[HSE] monoclinic ThI3Cl (C2/m): theoretical VBM–CBM gap = 3.41 eV
[HSE] Ca4MnFe3Si10O30 (P1): theoretical VBM–CBM gap = 2.23 eV
[HSE] Ag2Cd(CO3)2 (R-3): theoretical VBM–CBM gap = 3.07 eV
[HSE] Na7US6 (R3): theoretical VBM–CBM gap = 2.71 eV
[HSE] monoclinic TcSO6F (P21/c): theoretical VBM–CBM gap = 4.37 eV
[HSE] K3NaCu2H6 (P-3m1): theoretical VBM–CBM gap = 2.62 eV
[HSE] tetragonal Ba2AgCuTe2F2 (P-4m2): theoretical VBM–CBM gap = 2.38 eV
[HSE] rhombohedral Ba2CaSbO6 (R-3): theoretical VBM–CBM gap = 0.17 eV